Simulation summary

Calculations on PtMg2SrGe in I4mm, tetragonal with DFT (PBEsol) yield a c33 of 104.5 GPa, a c44 of 26.24 GPa, a νH of 0.308, a polycrystalline longitudinal elastic wave velocity vl of 4.004 km s⁻¹, a polycrystalline transverse sound velocity of 2.107 km s⁻¹ and a ΘD (elastic) of 249.9 K.
With r2SCAN+rVV10, we obtain for BiSb5SeTe8 in Cm, monoclinic a computed Eg of 0.39 eV.
Calculations on the ordered PbS0.25Se0.5Te0.25(11-20) surface in R3m, rhombohedral (10.8 Å thick) with hybrid DFT (HSE06) yield a mean nearest-neighbour distance of 2.802 Å, a distance between the top and bottom atomic planes of the slab of 9.176 Å and a minimum interatomic distance of 2.587 Å.
Calculations on a sheet of Hf2S3Te in C2/m (1 layer) with DFT (r2SCAN) (remark: doubtful) yield an ionization energy of 5.22 eV.
Calculations on the AlCuBaSi2(100) surface in I-4m2, tetragonal (8.7 Å thick) with DFT (PBEsol) yield a N(E) within ~0.2 eV of EF of 0.333 states/eV per atom.
Calculations on Al3PdSr in I4mm, tetragonal with DFT (r2SCAN) yield a N(E) within ~0.2 eV of EF of 0.416 states/eV per atom.
With hybrid DFT (HSE06), we obtain for the point defect Sr_{Na} in ZrAg3NaSe4 in P-43m, cubic (substituted fraction x = 1/4) (remark: doubtful: it includes the strain energy of another functional's geometry) a substitution energy E_sub of -0.08 eV.
Calculations on Ga6PSb2As3 in P1, triclinic with DFT (LDA) (remark: doubtful: it includes the strain energy of another functional's geometry) yield an E_form of -0.26 eV atom⁻¹.